G0W0@ωB97X-D3(BJ)//ωB97X-D3(BJ) run on gaseous MnH(CO)3, name: tricarbonylhydridomanganese (remark: not checked against measurements; a ground state's spin is unsure) finished: binding energy of occupied level 7, counted from the highest, with levels of like energy grouped = 10.3 eV, binding energy of occupied level 8, counted from the highest, with levels of like energy grouped = 14.3 eV, binding energy of occupied level 9, counted from the highest, with levels of like energy grouped = 15.1 eV, binding energy of occupied level 10, counted from the highest, with levels of like energy grouped = 15.8 eV, binding energy of occupied level 11, counted from the highest, with levels of like energy grouped = 16.6 eV, binding energy of occupied level 12, counted from the highest, with levels of like energy grouped = 16.8 eV
G0W0@ωB97X-D3(BJ)//ωB97X-D3(BJ) run on gaseous Ge(OH)(iPr-amd), name: (N,N'-diisopropylacetamidinato)(hydroxo)germanium finished: binding energy of occupied level 7, counted from the highest, with levels of like energy grouped = 12.4 eV, binding energy of occupied level 8, counted from the highest, with levels of like energy grouped = 12.6 eV, binding energy of occupied level 9, counted from the highest, with levels of like energy grouped = 13.0 eV, binding energy of occupied level 10, counted from the highest, with levels of like energy grouped = 13.6 eV, binding energy of occupied level 11, counted from the highest, with levels of like energy grouped = 13.8 eV, binding energy of occupied level 12, counted from the highest, with levels of like energy grouped = 13.8 eV
G0W0@ωB97X-D3(BJ)//ωB97X-D3(BJ) run on gaseous GeMe3(OtBu), name: (tert-butoxy)trimethylgermane finished: binding energy of occupied level 7, counted from the highest, with levels of like energy grouped = 13.7 eV, binding energy of occupied level 8, counted from the highest, with levels of like energy grouped = 14.0 eV, binding energy of occupied level 9, counted from the highest, with levels of like energy grouped = 14.4 eV, binding energy of occupied level 10, counted from the highest, with levels of like energy grouped = 15.1 eV, binding energy of occupied level 11, counted from the highest, with levels of like energy grouped = 15.4 eV, binding energy of occupied level 12, counted from the highest, with levels of like energy grouped = 16.5 eV
G0W0@ωB97X-D3(BJ)//ωB97X-D3(BJ) run on gaseous SiMeI2, name: diiodo(methyl)silicon (remark: not checked against measurements) finished: binding energy of occupied level 7, counted from the highest, with levels of like energy grouped = 11.0 eV, binding energy of occupied level 8, counted from the highest, with levels of like energy grouped = 11.6 eV, binding energy of occupied level 9, counted from the highest, with levels of like energy grouped = 11.8 eV, binding energy of occupied level 10, counted from the highest, with levels of like energy grouped = 12.1 eV, binding energy of occupied level 11, counted from the highest, with levels of like energy grouped = 12.3 eV, binding energy of occupied level 12, counted from the highest, with levels of like energy grouped = 14.9 eV
G0W0@ωB97X-D3(BJ)//ωB97X-D3(BJ) run on gaseous BMe2(CH2SiMe3), name: dimethyl(trimethylsilylmethyl)borane finished: binding energy of occupied level 7, counted from the highest, with levels of like energy grouped = 14.2 eV, binding energy of occupied level 8, counted from the highest, with levels of like energy grouped = 14.6 eV, binding energy of occupied level 9, counted from the highest, with levels of like energy grouped = 14.8 eV, binding energy of occupied level 10, counted from the highest, with levels of like energy grouped = 15.2 eV, binding energy of occupied level 11, counted from the highest, with levels of like energy grouped = 15.5 eV
G0W0@ωB97X-D3(BJ)//ωB97X-D3(BJ) run on gaseous IrO2H2, name: dihydridodioxoiridium (remark: not checked against measurements) finished: binding energy of occupied level 7, counted from the highest, with levels of like energy grouped = 13.2 eV, binding energy of occupied level 8, counted from the highest, with levels of like energy grouped = 13.8 eV, binding energy of occupied level 9, counted from the highest, with levels of like energy grouped = 14.5 eV, binding energy of occupied level 10, counted from the highest, with levels of like energy grouped = 15.0 eV, binding energy of occupied level 11, counted from the highest, with levels of like energy grouped = 15.5 eV, binding energy of occupied level 12, counted from the highest, with levels of like energy grouped = 15.7 eV
G0W0@ωB97X-D3(BJ)//ωB97X-D3(BJ) run on gaseous CoFCl(tmeda), name: chlorofluoro(tetramethylethylenediamine)cobalt (remark: not checked against measurements) finished: binding energy of occupied level 7, counted from the highest, with levels of like energy grouped = 9.9 eV, binding energy of occupied level 8, counted from the highest, with levels of like energy grouped = 10.2 eV, binding energy of occupied level 9, counted from the highest, with levels of like energy grouped = 10.6 eV, binding energy of occupied level 10, counted from the highest, with levels of like energy grouped = 10.7 eV, binding energy of occupied level 11, counted from the highest, with levels of like energy grouped = 10.8 eV, binding energy of occupied level 12, counted from the highest, with levels of like energy grouped = 11.0 eV
G0W0@ωB97X-D3(BJ)//ωB97X-D3(BJ) run on gaseous RuCl2Br2, name: dibromodichlororuthenium (remark: not checked against measurements) finished: binding energy of occupied level 7, counted from the highest, with levels of like energy grouped = 13.1 eV, binding energy of occupied level 8, counted from the highest, with levels of like energy grouped = 13.7 eV, binding energy of occupied level 9, counted from the highest, with levels of like energy grouped = 13.8 eV, binding energy of occupied level 10, counted from the highest, with levels of like energy grouped = 14.1 eV, binding energy of occupied level 11, counted from the highest, with levels of like energy grouped = 14.2 eV, binding energy of occupied level 12, counted from the highest, with levels of like energy grouped = 24.5 eV
G0W0@ωB97X-D3(BJ)//ωB97X-D3(BJ) run on gaseous Fe(CO)4(CNMe), name: tetracarbonyl(methyl isocyanide)iron (remark: not checked against measurements) finished: binding energy of occupied level 7, counted from the highest, with levels of like energy grouped = 15.2 eV, binding energy of occupied level 8, counted from the highest, with levels of like energy grouped = 15.8 eV, binding energy of occupied level 9, counted from the highest, with levels of like energy grouped = 16.6 eV, binding energy of occupied level 10, counted from the highest, with levels of like energy grouped = 17.0 eV, binding energy of occupied level 11, counted from the highest, with levels of like energy grouped = 18.3 eV, binding energy of occupied level 12, counted from the highest, with levels of like energy grouped = 19.0 eV
G0W0@ωB97X-D3(BJ)//ωB97X-D3(BJ) run on gaseous InMe(NHtBu), name: (tert-butylamido)(methyl)indium (remark: not checked against measurements) finished: binding energy of occupied level 7, counted from the highest, with levels of like energy grouped = 12.4 eV, binding energy of occupied level 8, counted from the highest, with levels of like energy grouped = 12.8 eV, binding energy of occupied level 9, counted from the highest, with levels of like energy grouped = 13.0 eV, binding energy of occupied level 10, counted from the highest, with levels of like energy grouped = 13.8 eV, binding energy of occupied level 11, counted from the highest, with levels of like energy grouped = 14.2 eV, binding energy of occupied level 12, counted from the highest, with levels of like energy grouped = 15.1 eV
G0W0@ωB97X-D3(BJ)//ωB97X-D3(BJ) run on gaseous SnMe2(CF3), name: dimethyl(trifluoromethyl)tin (remark: not checked against measurements) finished: binding energy of occupied level 7, counted from the highest, with levels of like energy grouped = 14.5 eV, binding energy of occupied level 8, counted from the highest, with levels of like energy grouped = 14.6 eV, binding energy of occupied level 9, counted from the highest, with levels of like energy grouped = 14.6 eV, binding energy of occupied level 10, counted from the highest, with levels of like energy grouped = 14.7 eV, binding energy of occupied level 11, counted from the highest, with levels of like energy grouped = 15.1 eV, binding energy of occupied level 12, counted from the highest, with levels of like energy grouped = 15.2 eV